Computed values

| Formula | Space group | System | Method | Calculated bandgap energy [eV] |
|---|---|---|---|---|
| tetragonal TaNb7 | I4/mmm, tetragonal | - | HISS+SOC | 0.0 |
| TiCoPtAl | Pmma | - | r2SCAN-L | 0.0 |
| SrLa4Mg | P4/mmm | - | PBEsol+SOC | 0.0 |
| tetragonal Pu4YCo3 | I4/mcm, tetragonal | - | PBEsol+SOC | 0.0 |
| monoclinic LiNb13O33 | C2/m, monoclinic | - | HISS | 3.9 |
| monoclinic NaMnO2 | P2/c, monoclinic | -0.75% uniaxial strain parallel to [001] | DFT-HSE06 | 3.4 |
| Cd3Al2P4 | C2/c | - | rMS-RPBEl | 1.4 |
| trigonal ScTiTaO6 | P-31c, trigonal | - | DD-r2SCANH | 5.0 |